| Compound | Symmetry | Theory | Remark | Mixing energy relative to CdZnTe2 and CdZnSe2 in the P-4m2 structure [meV per atom] |
|---|---|---|---|---|
| Cd2Zn2Te3Se | Fmm2 | HSE | doubtful: it includes the strain energy of another functional's geometry | 9.499 |